| formula | system | method | remark | result |
|---|---|---|---|---|
| amorphous phase of ZrO2 | one Kr atom, at the migration bottleneck of one glass model, inside a ring with 5 Zr and 5 O members, centred 1.78 Å from the nearest atom before gas insertion, tightest contact 2.50 Å from guest Kr to host O | PBE0-D3(BJ) on r2SCAN+rVV10 geometries | not checked against measurements; a learned potential made the glass; bonds of the glass change; a lower path may be missing | percolation barrier for permeation through the glass, measured from the free gas 6.33 eV; diffusion barrier (highest point on the lowest-barrier path through the glass, relative to the lowest-energy site) 4.57 eV |
| amorphous SiO2 structure of typical density obtained via bond-switching moves | one Kr atom, at the migration bottleneck of one glass model, inside a ring with 7 Si and 7 O members, centred 2.3 Å from the nearest atom before gas insertion, tightest contact 2.68 Å from guest Kr to host O | PBE0-D3(BJ) on r2SCAN+rVV10 geometries | the same calculation in r2SCAN+rVV10 missed its lab check on average over such films; the glass is a bond-switching model | percolation barrier for permeation through the glass, measured from the free gas 1.55 eV; diffusion barrier (highest point on the lowest-barrier path through the glass, relative to the lowest-energy site) 1.65 eV |
| organosilicate glass (SiCOH) with one methyl group to three Si (modelled as Si30C10O55H30) | one Kr atom, at one cell's bottleneck, in a ring of 11 Si and 11 O atoms, centred 1.21 Å from the nearest atom of the undisturbed glass, closest contact Kr to H 2.64 Å | rev-vdW-DF2 on r2SCAN+rVV10 geometries | not checked against measurements; the glass is a bond-switching model | percolation barrier for permeation through the glass, measured from the free gas 0.93 eV; diffusion barrier (highest point on the lowest-barrier path through the glass, relative to the lowest-energy site) 1.17 eV |
| hydrogenated amorphous silicon carbonitride (SiCN:H) with 21% H (modelled as Si46N32C26H28) | one CO2 molecule, at one cell's bottleneck, in a ring of 10 Si, 6 C and 4 N atoms, centred 1.66 Å from the nearest atom of the undisturbed glass, closest contact O to H 2.18 Å | r2SCAN+rVV10 | not checked against measurements; the glass is a bond-switching model; for the intact gas, which may also react with the glass | percolation barrier for permeation through the glass, measured from the free gas 0.40 eV; diffusion barrier (highest point on the lowest-barrier path through the glass, relative to the lowest-energy site) 0.84 eV; ZPE correction to the permeation barrier 0.03 eV |
| Si44N62H26 model of a-SiN:H with 20% hydrogen content | one Kr atom, in a ring of 9 Si and 9 N atoms at the bottleneck of a single cell, with a closest contact of 2.30 Å (Kr–H), centered 1.71 Å from the nearest atom in the unperturbed amorphous structure | r2SCAN on r2SCAN+rVV10 geometries | not checked against measurements; the glass is a bond-switching model | percolation barrier for permeation through the glass, measured from the free gas 2.47 eV; diffusion barrier (highest point on the lowest-barrier path through the glass, relative to the lowest-energy site) 2.59 eV |
| amorphous phase of Si4O5N2 | one CH4 molecule, closest guest–host pair H···O at 2.10 Å, in one cell's bottleneck, bounded by a ring of 8 Si, 3 N and 5 O and centred 1.9 Å from the nearest atom of the glass without the guest | r2SCAN+rVV10 | not checked against measurements; a learned potential made the glass | percolation barrier for permeation through the glass, measured from the free gas 1.61 eV; diffusion barrier (highest point on the lowest-barrier path through the glass, relative to the lowest-energy site) 1.71 eV; ZPE correction to the permeation barrier 0.14 eV |
| organosilicate glass (SiCOH) with CH2 as a quarter of its bridges (modelled as Si32C16O48H32) | one CO molecule, at one cell's bottleneck, in a ring of 8 Si, 2 C and 6 O atoms, centred 1.32 Å from the nearest atom of the undisturbed glass, closest contact O to H 2.35 Å | PBE0-D3(BJ) on r2SCAN+rVV10 geometries | not checked against measurements; the glass is a bond-switching model; the top is approximate, as no saddle converged | percolation barrier for permeation through the glass, measured from the free gas 0.51 eV; diffusion barrier (highest point on the lowest-barrier path through the glass, relative to the lowest-energy site) 0.83 eV |
| amorphous Si2N2O | one N2 molecule, at one cell's bottleneck, in a ring of 5 Si, 4 N and 1 O atoms, centred 1.87 Å from the nearest atom of the undisturbed glass, closest contact N to O 2.18 Å | r2SCAN+rVV10 | not checked against measurements; a learned potential made the glass; for the intact gas, which may also react with the glass | percolation barrier for permeation through the glass, measured from the free gas 4.79 eV; diffusion barrier (highest point on the lowest-barrier path through the glass, relative to the lowest-energy site) 4.61 eV; ZPE correction to the permeation barrier 0.08 eV |
| organosilica glass (SiCOH) with Si:CH3 = 3:2 (model composition Si27C18O45H54) | one NH3 molecule, in the limiting constriction of one cell, whose centre lies 2.18 Å from the nearest atom of the undistorted network, shortest contact 2.12 Å for H···H | rev-vdW-DF2 on r2SCAN+rVV10 geometries | not checked against measurements; the glass is a bond-switching model | percolation barrier for permeation through the glass, measured from the free gas -0.13 eV; diffusion barrier (highest point on the lowest-barrier path through the glass, relative to the lowest-energy site) 0.19 eV |
| amorphous Si40O40N18C10H14 cell representing SiOCN with 11 at.% H | one HF molecule | rev-vdW-DF2 on r2SCAN+rVV10 geometries | not checked against measurements; the glass is a bond-switching model; for the intact gas, which may also react with the glass; in some cells one of the path's saddles is unconfirmed, so the barrier may be too low, or the gas only turns or shifts at the saddle | gas permeation barrier, taken as the maximum insertion energy along the easiest path through the glass with respect to the free gas (median of 5 supercells) -0.10 eV; median E_a for diffusion (highest transition state on the easiest route through the glass vs. the most stable site, n = 5 cells) 0.64 eV |
| a-SiC:H (42 at.% H, Si40C44H60) | one CH4 molecule, one cell, at the bottleneck, ring composition Si10C10, d(center–nearest atom, pristine glass) = 1.29 Å, contact d_min = 1.69 Å (H···H) | rev-vdW-DF2 on r2SCAN+rVV10 geometries | not checked against measurements; the glass is a bond-switching model | percolation barrier for permeation through the glass, measured from the free gas 2.71 eV; diffusion barrier (highest point on the lowest-barrier path through the glass, relative to the lowest-energy site) 2.53 eV |
| borophosphosilicate glass (Si28B6P4O75, B:P:Si = 3:2:14) | one NH3 molecule, closest guest–host pair H···O at 1.93 Å, in one cell's bottleneck, bounded by a ring of 9 Si, 1 P and 10 O and centred 2.12 Å from the nearest atom of the glass without the guest | rev-vdW-DF2 on r2SCAN+rVV10 geometries | not checked against measurements; the glass is a bond-switching model; a lower path may be missing | percolation barrier for permeation through the glass, measured from the free gas 0.70 eV; diffusion barrier (highest point on the lowest-barrier path through the glass, relative to the lowest-energy site) 1.63 eV |